Calculated properties

r²SCAN predicts that interstitial C paired with Mn substituting for Ir in cubic iridium (Ir) (space group Fm-3m, cubic) (2.05 Å pair in a 108-site cell, 4 host atoms common to both first shells, C–Ir coordination number 5) has a nearest C–Ir separation of 2.01 Å.